Calculated properties

We ran r2SCAN on La2PtCu4Ge3 (#115) and found that its reflectance (450 nm) is 46 %, its reflectance (550 nm) is 51 %, its reflectance (633 nm) is 56 % and its reflectance (650 nm) is 58 %.

We ran r2SCAN on Sc6PdP2Se3 (#12) and found that its reflectance (450 nm) is 33 %, its reflectance (550 nm) is 29 %, its reflectance (633 nm) is 27 % and its reflectance (650 nm) is 27 %.

We ran r2SCAN on Ca6Mg2Ir (Fm-3m) and found that its reflectance (450 nm) is 52 %, its reflectance (550 nm) is 64 %, its reflectance (633 nm) is 71 % and its reflectance (650 nm) is 72 %.

We ran r2SCAN on Nb5MoMn4 (P4/mmm) and found that its reflectance (450 nm) is 62 %, its reflectance (550 nm) is 63 %, its reflectance (633 nm) is 64 % and its reflectance (650 nm) is 64 %.

We ran r2SCAN on Mg4Ni2GaAl (P-6m2) and found that its reflectance (450 nm) is 50 %, its reflectance (550 nm) is 58 %, its reflectance (633 nm) is 63 % and its reflectance (650 nm) is 64 %.

When BaNi3Zn2 (#191) is calculated with r2SCAN, the reflectance (450 nm) is 47 %, the reflectance (550 nm) is 52 %, the reflectance (633 nm) is 59 % and the reflectance (650 nm) is 60 %.

When Pt2RhTe6 (#162) is calculated with r2SCAN+rVV10, the reflectance (450 nm) is 60 %, the reflectance (550 nm) is 60 %, the reflectance (633 nm) is 59 % and the reflectance (650 nm) is 59 %.

We ran r2SCAN on Y2GaSi3 (Imm2) and found that its reflectance (450 nm) is 50 %, its reflectance (550 nm) is 55 %, its reflectance (633 nm) is 56 % and its reflectance (650 nm) is 56 %.

We ran r2SCAN on SrMg5Si2 (#71) and found that its reflectance (450 nm) is 56 %, its reflectance (550 nm) is 58 %, its reflectance (633 nm) is 54 % and its reflectance (650 nm) is 53 %.

When MgFeRh2 (#123) is calculated with r2SCAN, the reflectance (450 nm) is 60 %, the reflectance (550 nm) is 58 %, the reflectance (633 nm) is 54 % and the reflectance (650 nm) is 54 %.

When Ti8Pd3Ag (P4/mmm) is calculated with r2SCAN, the reflectance (450 nm) is 59 %, the reflectance (550 nm) is 61 %, the reflectance (633 nm) is 62 % and the reflectance (650 nm) is 62 %.

When Mg6Ir (#63) is calculated with r2SCAN, the reflectance (450 nm) is 65 %, the reflectance (550 nm) is 64 %, the reflectance (633 nm) is 68 % and the reflectance (650 nm) is 68 %.